formula & system & theory & remark & result \\
\hline
a 5-atom Mo cluster on bare cubic TaN(100), distorted & lowest heaped or upright form & PBEsol & a soft, vacancy-free slab, unlike the real crystal & closest Mo···Mo contact within the cluster 2.44 Å; shortest distance to a surface N atom 2.04 Å; overall charge state of the cluster from Bader charge analysis 0.50 e; total Hirshfeld spin moment of the cluster 0.0 Bohr magnetons; cluster–substrate binding energy excluding the relaxation of the detached cluster (positive = bound) 12.61 eV \\
2-atom Mo cluster on F-covered Si(100)-(2×1), each dimer atom bearing one F & most stable isomer identified, with any surface reaction & r²SCAN+rVV10 & an atom lies within the surface; it reacts with the surface, and a lower structure may well be missing & closest Mo···Mo contact within the cluster 2.34 Å; shortest distance to a surface F atom 1.86 Å; total Hirshfeld spin moment of the cluster 0.2 Bohr magnetons; cluster–substrate binding energy excluding the relaxation of the detached cluster (positive = bound) 5.11 eV \\
Mo2 adsorbed on NH$_2$-terminated α-cristobalite SiO$_2$(101) with 4.9 groups per nm² & lowest-energy structure lying parallel to the surface & r²SCAN+rVV10 & the surface is metastable, as it has a lower form & closest Mo···Mo contact within the cluster 1.98 Å; shortest distance to a surface N atom 2.29 Å; overall charge state of the cluster from Bader charge analysis 0.11 e; total Hirshfeld spin moment of the cluster 0.1 Bohr magnetons; cluster–substrate binding energy excluding the relaxation of the detached cluster (positive = bound) 1.23 eV \\
cluster of 3 Mo atoms on Ru(0001) precovered with 0.25 ML of O at hcp sites in a (2×2) pattern & lowest-energy structure lying parallel to the surface & r²SCAN+rVV10 & the slab's magnetism may be an artefact & closest Mo···Mo contact within the cluster 2.36 Å; shortest distance to a surface O atom 2.13 Å; overall charge state of the cluster from Bader charge analysis 1.48 e; total Hirshfeld spin moment of the cluster 0.0 Bohr magnetons; cluster–substrate binding energy excluding the relaxation of the detached cluster (positive = bound) 9.59 eV \\
a 6-atom Mo cluster on bare Si0.5Ge0.5(100), with buckled dimers (p(2×2)) & lowest heaped or upright form & r²SCAN+rVV10 & may include a change of the surface itself; an atom lies within the surface & closest Mo···Mo contact within the cluster 2.39 Å; shortest distance to a surface Si atom 2.46 Å; total Hirshfeld spin moment of the cluster 0.0 Bohr magnetons; cluster–substrate binding energy excluding the relaxation of the detached cluster (positive = bound) 14.69 eV \\
2-atom molybdenum cluster supported on bare β-Mo$_2$N(001) & lowest-energy structure lying parallel to the surface & PBEsol & - & closest Mo···Mo contact within the cluster 2.33 Å; shortest distance to a surface N atom 2.04 Å; overall charge state of the cluster from Bader charge analysis 0.18 e; total Hirshfeld spin moment of the cluster 0.0 Bohr magnetons; cluster–substrate binding energy excluding the relaxation of the detached cluster (positive = bound) 7.00 eV \\
a 4-atom Mo cluster on bare TiN(100) & lowest flat-lying form & r²SCAN+rVV10 & - & closest Mo···Mo contact within the cluster 2.41 Å; shortest distance to a surface N atom 1.99 Å; overall charge state of the cluster from Bader charge analysis 0.23 e; total Hirshfeld spin moment of the cluster 2.8 Bohr magnetons; cluster–substrate binding energy excluding the relaxation of the detached cluster (positive = bound) 8.88 eV \\
a 4-atom Mo cluster on W(110) & lowest heaped or upright form & r²SCAN+rVV10 & - & closest Mo···Mo contact within the cluster 2.31 Å; shortest distance to a surface W atom 2.52 Å; overall charge state of the cluster from Bader charge analysis 0.16 e; total Hirshfeld spin moment of the cluster 0.4 Bohr magnetons; cluster–substrate binding energy excluding the relaxation of the detached cluster (positive = bound) 13.85 eV \\
homoepitaxial Mo cluster of 5 atoms on Mo(110) & lowest-energy structure lying parallel to the surface & r²SCAN+rVV10 & - & closest Mo···Mo contact within the cluster 2.47 Å; shortest distance to a surface Mo atom 2.40 Å; overall charge state of the cluster from Bader charge analysis -0.49 e; total Hirshfeld spin moment of the cluster 0.0 Bohr magnetons; cluster–substrate binding energy excluding the relaxation of the detached cluster (positive = bound) 18.68 eV \\
Mo_2 cluster on the clean α-MoO$_3$(010) surface & lowest-energy structure lying parallel to the surface & r²SCAN+rVV10 & - & closest Mo···Mo contact within the cluster 2.29 Å; shortest distance to a surface O atom 1.96 Å; overall charge state of the cluster from Bader charge analysis 2.51 e; total Hirshfeld spin moment of the cluster 0.0 Bohr magnetons; cluster–substrate binding energy excluding the relaxation of the detached cluster (positive = bound) 8.21 eV \\
4-atom Mo cluster on a free-standing MoS$_2$ monolayer with 1/16 of the top-layer S atoms removed & lowest-energy structure lying parallel to the surface & r²SCAN+rVV10 & the flat form isn't level & closest Mo···Mo contact within the cluster 2.15 Å; shortest distance to a surface S atom 2.38 Å; overall charge state of the cluster from Bader charge analysis 1.37 e; total Hirshfeld spin moment of the cluster 0.0 Bohr magnetons; cluster–substrate binding energy excluding the relaxation of the detached cluster (positive = bound) 6.96 eV \\
a 3-atom Mo cluster on monolayer WSe2 & lowest heaped or upright form & r²SCAN+rVV10 & - & closest Mo···Mo contact within the cluster 2.08 Å; shortest distance to a surface Se atom 2.50 Å; overall charge state of the cluster from Bader charge analysis 0.62 e; total Hirshfeld spin moment of the cluster 1.2 Bohr magnetons; cluster–substrate binding energy excluding the relaxation of the detached cluster (positive = bound) 2.46 eV \\